Formula & Symmetry & System & Method & Remark & Result & experiment \\
\hline
Hf3ZrGe4 & Cm & - & LAK & doubtful: it includes the strain energy of another functional's geometry & formation energy -0.61 eV per atom & - \\
BaSnF6 & Fm-3m & - & r2SCAN & without LO-TO splitting & highest zone-center phonon 602 cm⁻¹ & - \\
hexagonal AuZn$_5$ & P$\bar{6}$2m & -1% biaxial strain in the (0001) plane & r2SCAN & - & lowest optical phonon at the zone centre (negative if imaginary) 82.69 cm⁻¹ & - \\
tetragonal AlRh & I4$_1$/amd & - & LDA & - & computed band gap 0.00 eV & - \\
Y3LuCo4 & Cm & at 5 GPa & PET-MAD-S 1.6 (machine-learned potential) & - & volume 18.6 Å³ per atom & - \\
orthorhombic TiNbRu$_3$Ga & Amm2 & +3% uniaxial strain along [001], other dimensions held & HSE06 & - & density of states within about 0.2 eV of the Fermi level 0.102 states/eV per atom; energy relative to the unstrained cell 15.76 meV/atom; uniaxial stress, positive in tension 11.31 GPa & - \\
rhombohedral ordered Ti$_{0.2}$Zr$_{0.8}$ & R$\bar{3}$m & - & WC & - & density of states within about 0.2 eV of the Fermi level 1.987 states/eV per atom & - \\
SnGe7Si4 & P1 & - & LDA & - & volume 22.2 Å³ per atom & - \\
trigonal SrLaAg$_2$Si$_2$ & P$\bar{3}$m1 & - & HSE06 & - & density of states within about 0.2 eV of the Fermi level 0.342 states/eV per atom & - \\
trigonal VPt$_2$S$_5$Se & P3m1 & - & rVV10 & - & formation energy -0.56 eV per atom & - \\
orthorhombic Nb$_3$MoRu$_2$ & Cmmm & - & SOGGA & - & volume 15.6 Å³ per atom & - \\
rhombohedral ordered Ge$_{3.5}$Si$_{1.5}$C$_2$ & R3m & - & PET-MAD-S 1.6 (machine-learned potential) & - & volume 15.7 Å³ per atom & - \\
trigonal CaFe$_2$As$_2$ & P$\bar{3}$m1 & - & LDA & not the ground state; doubtful & volume 17.4 Å³ per atom & - \\
GaAl6Sb7 & I-4m2 & - & HSE06 & - & computed smallest direct gap 1.553 eV & - \\
3R-GaSe & - & - & LDA & without LO-TO splitting & highest zone-center phonon 316 cm⁻¹ & highest zone-centre phonon = 307.4 cm⁻¹ (γ, single crystal, 298 K, A1 mode, Raman scattering) \\
orthorhombic Pb$_3$Ge$_2$Se$_2$Te$_3$ & Imm2 & - & PBEsol & doubtful: the gap is so narrow that the bands may be inverted & electron effective mass 0.12 electron masses & - \\
orthorhombic BeZn$_3$SeTe$_3$ & Pmm2 & - & PBEsol & - & lowest optical phonon at the zone centre (negative if imaginary) 49.24 cm⁻¹; mean electronic relative permittivity 8.363; long-wavelength refractive index (mean over directions) 2.892 & - \\
Ni2AgGe & P4/mmm & - & MACE-MPA-0 (machine-learned potential) & - & shear modulus (Hill average) 44.36 GPa; Young's modulus (Hill average) 120.8 GPa; elastic constant C11 203.6 GPa; elastic constant C12 89.53 GPa; elastic constant C13 138.0 GPa; elastic constant C33 177.8 GPa & - \\
MgYAu2Hg2 & P-3m1 & - & PBEsol & - & density of states within about 0.2 eV of the Fermi level 0.465 states/eV per atom; shear modulus (Hill average) 17.59 GPa; Young's modulus (Hill average) 49.50 GPa; elastic constant C11 151.4 GPa; elastic constant C12 121.3 GPa; elastic constant C13 48.02 GPa & - \\
hexagonal BaPdO$_3$ & P6$_3$mc & - & OFR2 & doubtful & hole mass (harmonic mean over directions) 3.128 m_e & - \\
tetragonal NaRb$_2$TeF & P4/mmm & - & N12-SX & - & computed band gap 2.12 eV & - \\
RbScIn2I6 & R3 & on the lattice of RbYIn2I6 & r2SCAN & without LO-TO splitting & highest zone-center phonon 186 cm⁻¹ & - \\
Al4S4BrClI2 & P1 & - & r²SCAN+D3(BJ)-ATM & - & volume 28.4 Å³ per atom & - \\
tetragonal Pd$_2$NiRu$_5$ & I4/mmm & - & MS0 & - & density of states within about 0.2 eV of the Fermi level 1.192 states/eV per atom & - \\
Au3BiS4 & I-42m & - & HSE06 & - & formation energy 0.13 eV per atom & - \\
orthorhombic Ag$_3$P & Pmmn & - & PBEsol & - & elastic Debye temperature 181.2 K & - \\
Al3P2As & Imm2 & +1.6% biaxial strain in the (001) plane & LDA & - & energy relative to the unstrained cell 3.858 meV/atom; mean in-plane stress, positive in tension 1.868 GPa & - \\
monoclinic RbNaZnS$_2$ & C2/c & +1.8% shear strain between [010] and [100] & r2SCAN & - & static dielectric constant 9.5 & - \\
Mg3ZnCd & Imm2 & at 2 GPa & PBEsol & - & volume 19.8 Å³ per atom & - \\
cubic CaTeF$_6$ & Fm$\bar{3}$m & - & PBEsol & - & computed band gap 4.44 eV & - \\
cubic InN & F$\bar{4}$3m & +2.4% uniaxial strain along [111], other dimensions held & MS0 & - & computed band gap 0.00 eV & unstrained InN (zincblende, F-43m): band gap = 0.61 eV (direct) \\
tetragonal ZrTa$_3$Nb$_4$ & P4/mmm & - & r²SCAN-L & - & density of states within about 0.2 eV of the Fermi level 1.637 states/eV per atom & - \\